DFT results

Ba5In2Sn (Fmmm), neutral Sn-on-In antisite (site 1 of 2), 32-atom cell, from the pure elements
functional: DFT (PBEsol)
defect formation energy: -0.9 eV

Au2MgCa(110) surface (P4/mmm, #123), slab thickness = 12.1 Å
functional: rVV10
calculated band gap: 0.0 eV

MAX-phase GaTi2C, P substitutional on C (P_C), 1 of 8 replaced
functional: r2SCAN meta-GGA
lattice constant a: 3.111 Å
lattice constant c: 13.35 Å
mean distance from the doped site to its 6 nearest neighbours: 2.280 Å
change in volume per atom: 2.772 %

Ni2Zr2Ge3 (Cmcm)
functional: r2SCAN meta-GGA
density of states within about 0.4 eV of the Fermi level: 0.446 states/eV per atom

AgIrSc2(110) surface (Fm-3m, #225), slab thickness = 4.6 Å
functional: HSE06 hybrid DFT
density of states within about 0.2 eV of the Fermi level: 0.582 states/eV per atom

HCdOF (Pmn21), (010) surface, 11.0 Å film
functional: r2SCAN meta-GGA
surface energy: 0.4 J/m2

In2Ge(110) surface (Fm-3m, #225), slab thickness = 4.8 Å
functional: WC
work function: 4.1 eV

YAuO (P4/nmm), (100) surface, 5.7 Å film
functional: SG4
calculated band gap: 0.6 eV

ScCuSrN (P4/nmm, #129)
functional: HSE06 hybrid DFT
calculated band gap: 0.0 eV

Sn2GeSi3N8 (Cm, #8), S substitutional on N (S_N) (site 1 of 6), 1 of 16 replaced
functional: PBEsol+D3(BJ)
remark: doubtful: it includes the strain energy of another functional's geometry
substitution energy: 2.3 eV

Rh3Ta, slab cut parallel to the (111) plane, thickness ≈ 11 Å, Pd substituted for the outermost Rh
functional: DFT (PBEsol)
density of states within about 0.2 eV of the Fermi level: 0.768 states/eV per atom

MnPd5S (P4/mmm), Co substituting for Mn, 1 in 4
functional: HSE06 hybrid DFT
net spin moment of the cell: 18.05 μB
largest spin moment on one atom: 4.433 μB